1. InAlPAs (space group R3m), +3% biaxial strain in the (0001) plane: WC calculated minimum direct band gap 0.758 eV
2. GeH6K2O6 (space group R-3, no. 148), same cell size and shape as K2H6PbO6: DFT-HSE06 calculated minimum direct band gap 5.880 eV
3. HfAuAl (space group F-43m), +0.5% biaxial strain in the (001) plane: DFT (LDA) calculated minimum direct band gap 0.628 eV
4. Zr4S5Se3 (space group Pm): HSE06+D3(BJ) calculated minimum direct band gap 1.073 eV, orientationally averaged effective hole mass (harmonic average) 0.506 m₀
5. RbPtO6Cl (space group P312), +1% uniaxial strain along [0001], other dimensions held: v2-sregTM calculated minimum direct band gap 2.051 eV
6. BrClI2K2Mg (space group Immm, no. 71): RS-DDH calculated minimum direct band gap 5.751 eV
7. ZnWO4 (space group P2/c), +2% uniaxial strain along [010]: DD-RSH-CAM calculated minimum direct band gap 5.769 eV
8. Ca5AsP7 (space group Cm): GW (G0W0 from r2SCAN) calculated minimum direct band gap 2.113 eV
9. Ca2PF (space group Pmmn), +1% biaxial strain in the (001) plane: DFT-HSE06 calculated minimum direct band gap 1.979 eV, ΔE vs. the undeformed cell 1.508 meV atom⁻¹, mean in-plane stress σ_∥ (positive = tensile) 1.107 GPa
10. β-O3W (space group Pbcn, no. 60): DSH calculated minimum direct band gap 3.610 eV; vs observed: O3W (P21/c): smallest direct gap = 3.5 eV (direct optical gap, photoelectrochemical)
11. AlGa2NP2 (space group I-4m2, no. 119), uniaxially strained by +3% along [001]: revPBE0 calculated minimum direct band gap 2.012 eV
12. O3PtSr (space group Imma, no. 74), -2% isotropic strain within the (100) plane: HLE17 calculated minimum direct band gap 0.362 eV
13. MgLa2HfO6 (space group R-3), on the lattice of MgLa2GeO6: DFT-HSE06 calculated minimum direct band gap 6.407 eV
14. ordered In2S2Te0.5Se0.5 (space group Imm2, no. 44): SOGGA calculated minimum direct band gap 1.530 eV
15. O2Zr (space group P42/nmc, no. 137), uniaxially strained by +1% along [100]: TM calculated minimum direct band gap 4.163 eV; vs observed: O2Zr (tetragonal, P42/nmc): smallest direct gap = 5.87 eV (film, nanostructure, 5 nm layers in Al2O3 nanolaminate, Al2O3 absorption subtracted, optical transmission and reflection)
16. ordered Cd0.75Hg0.25S0.75Se0.25 (space group R3m, no. 160): DD-RSH-CAM calculated minimum direct band gap 1.804 eV
17. ordered Mg0.75Hg0.25S (space group P-43m, no. 215), under 4 GPa: GW (G0W0 from PBE) calculated minimum direct band gap 3.438 eV
18. CdGaPSe (space group R3m, no. 160): B3PW91 calculated minimum direct band gap 1.801 eV
19. ordered Sc0.75Ga0.25N (space group Cmmm, no. 65), -1% isotropic strain within the (010) plane: mBJ calculated minimum direct band gap 1.502 eV
20. TlMgRhI6 (space group P312): r2SCAN-L calculated minimum direct band gap 1.345 eV
21. Al2GaP3 (space group I-4m2, no. 119), +2% isotropic strain within the (001) plane: DFT-PBEsol calculated minimum direct band gap 1.448 eV
22. Ba2H6Mg (space group P-3m1, no. 164): OFR2 calculated minimum direct band gap 3.282 eV
23. At2HLu (space group P63/mmc, no. 194): DD-RSH-CAM calculated minimum direct band gap 3.849 eV
24. ordered Mg0.5Zn0.5PtO3 (space group R3, no. 146): DFT-PBEsol calculated minimum direct band gap 1.132 eV
25. AlAs2B (space group R3m, no. 160): DFT-HSE06 calculated minimum direct band gap 1.371 eV
26. LaLuNb2O8 (space group Cm, no. 8), +2% isotropic strain within the (001) plane: r2SCAN+rVV10 calculated minimum direct band gap 3.415 eV
27. AlF6Sb (space group R-3, no. 148): EV93 calculated minimum direct band gap 5.003 eV
28. ordered Ga0.6Al0.4As0.2Sb0.8 (space group Imm2, no. 44), uniaxial ε_[010] = +1.5%, ε_⊥ = 0: AM05 calculated minimum direct band gap 0.169 eV
29. BeHgMg2Se4 (space group R3m, no. 160): DFT-HSE06 calculated minimum direct band gap 1.679 eV
30. ordered Mg0.25Cd0.75S0.25Se0.75 (space group R3m, no. 160), +2% isotropic strain within the (0001) plane: DFT-PBEsol calculated minimum direct band gap 0.839 eV
31. ZrTeS4 (space group C2/m): r2SCAN+D3(BJ) calculated minimum direct band gap 1.073 eV
32. I2Li4O (space group I4/mmm, no. 139): WC calculated minimum direct band gap 4.217 eV